{"formula": "Ti-on-Ga substitutional defect near the amorphous Al2O3/amorphous InGa3Zn2O8 heterointerface", "case": "within non-crystalline InGa3Zn2O8, 2.2 Å from interface no. 1", "xc": "r2SCAN", "remark": "one site in one model; shallow levels aren't counted", "q for E_VBM ≤ EF ≤ E_CBM in a-InGa3Zn2O8 [e]": 1}
{"formula": "Sn-on-Ga substitutional defect near the amorphous HfO2/amorphous InGa3Zn2O8 heterointerface", "case": "within non-crystalline InGa3Zn2O8, 6.3 Å from interface no. 1", "xc": "HISS", "remark": "one site in one model; shallow levels aren't counted", "q for E_VBM ≤ EF ≤ E_CBM in a-InGa3Zn2O8 [e]": 1}